Computed values

dissociative electron ionisation of isolated Si(SiCl3)Cl to Si(SiCl3)⁺ + Cl + 2e⁻ (cation rearranged) was studied in ωB97M-V//ωB97X-D3(BJ) (remark: not checked against measurements), where its thermodynamic threshold (T = 0 K) equals 11.51 eV.
the gas-phase dissociative electron attachment e⁻ + SiMe3(NHMe) → SiMe3⁻ + NHMe was studied in ωB97M-V//ωB97X-D3(BJ) (remark: not checked against measurements), where its thermodynamic threshold (T = 0 K) equals 3.49 eV.
Within r2SCAN-D4//ωB97X-D3(BJ), the dissociative attachment process e + Si(SiH3)F2 → F⁻ + Si(SiH3)F in the gas phase (remark: not checked against measurements) is found to have a thermodynamic threshold (T = 0 K) of 2.38 eV.
the dissociative (e,2e) ionization of gas-phase Rh(C2H4)(CO) to C2H4⁺ and neutral Rh(CO) was studied in r2SCAN-D4//ωB97X-D3(BJ) (remark: not checked against measurements), where its thermodynamic threshold (T = 0 K) equals 11.79 eV.
the gas-phase ion-pair formation e⁻ + Zn(allyl)Cl → ZnCl⁻ + allyl⁺ + e⁻ was studied in ωB97M-V//ωB97X-D3(BJ) (remark: not checked against measurements), where its thermodynamic threshold (T = 0 K) equals 8.34 eV.
the production of OH⁻ plus HfCl2(OH) by dissociative attachment of a free electron to vapor-phase HfCl2(OH)2 was studied in PBE0-D3(BJ)//ωB97X-D3(BJ) (remark: not checked against measurements), where its thermodynamic threshold (T = 0 K) equals 4.00 eV.
Within ωB97M-V//ωB97X-D3(BJ), the gas-phase dissociative electron attachment e⁻ + Ru(CO)2 → Ru(CO)⁻ + CO (remark: not checked against measurements) is found to have a thermodynamic threshold (T = 0 K) of 0.61 eV.
the gas-phase dissociative electron attachment e⁻ + RhCl(CO)2 → Rh(CO)2 + Cl⁻ was studied in PBE0-D3(BJ)//ωB97X-D3(BJ) (remark: not checked against measurements), where its thermodynamic threshold (T = 0 K) equals 0.16 eV.
the gas-phase EI fragmentation pathway SiFI + e⁻ → SiI + F⁺ + 2e⁻ was studied in B2GP-PLYP-D3(BJ)//ωB97X-D3(BJ) (remark: not checked against measurements), where its thermodynamic threshold (T = 0 K) equals 23.44 eV.
Within ωB97M-V//ωB97X-D3(BJ), the gas-phase dissociative ionization e⁻ + RuOCl → RuCl⁺ + O + 2 e⁻ (remark: not checked against measurements; a ground state's spin is unsure) is found to have a thermodynamic threshold (T = 0 K) of 12.67 eV.
Within PBE0-D3(BJ)//ωB97X-D3(BJ), the gas-phase dissociative electron attachment e⁻ + SiCl(OEt) → Si(OEt)⁻ + Cl (remark: not checked against measurements) is found to have a thermodynamic threshold (T = 0 K) of 4.05 eV.
the dissociative attachment process e + TaHCl → Cl⁻ + TaH in the gas phase was studied in ωB97M-V//ωB97X-D3(BJ) (remark: not checked against measurements; includes a large, rough spin-orbit shift; a ground state's spin is unsure), where its thermodynamic threshold (T = 0 K) equals 1.13 eV.
Within r2SCAN-D4//ωB97X-D3(BJ), the gas-phase dissociative electron attachment e⁻ + GaCp → Ga⁻ + Cp (remark: not checked against measurements; an atom's spin-orbit lowering may be too small) is found to have a thermodynamic threshold (T = 0 K) of 3.16 eV.
the gas-phase ion-pair formation e⁻ + InMe2(OtBu) → InMe(OtBu)⁺ + CH3⁻ + e⁻ was studied in PBE0-D3(BJ)//ωB97X-D3(BJ) (remark: not checked against measurements), where its thermodynamic threshold (T = 0 K) equals 8.87 eV.
Within ωB97M-V//ωB97X-D3(BJ), the gas-phase dissociative ionization e⁻ + AlMe(O2CH) → AlMe + O2CH⁺ (rearranged) + 2 e⁻ (remark: not checked against measurements) is found to have a thermodynamic threshold (T = 0 K) of 11.54 eV.
the gas-phase dissociative electron attachment e⁻ + InF3(NHMe2) → InF2(NHMe2) + F⁻ was studied in PBE0-D3(BJ)//ωB97X-D3(BJ) (remark: not checked against measurements), where its thermodynamic threshold (T = 0 K) equals 1.45 eV.